Compound & System & Theory & Remark & Surface-normal component of the infrared intensity per cell [km/mol] \\
\hline
Si(001)-(2×1):H surface (termination intact outside the sites involved) & band of the C-C stretch of CH bonded to C and Si (one mode per cell) at the reacting site after the step C2H2(g) → C2H2* (at the two atoms of one dimer (bare Si and bare Si)), in-plane cell area of 2.4 nm² & r²SCAN+rVV10 & not checked against measurements; this method's intensities are noisy on Si and Ge, and weak ones by twofold or more; the product may have lower forms & 0.0 \\
α-cristobalite SiO2(101) with 4.9 NH2 per nm² & band of the antisymmetric N-H stretch of weakly hydrogen-bonded NH2 bonded to Si (7 modes per cell) at the reacting site before the step N-H* + HfCl4 → N-HfCl3* + HCl, 1.6 nm² cell & r²SCAN+rVV10 & not checked against measurements; one of several forms of this termination & 32 \\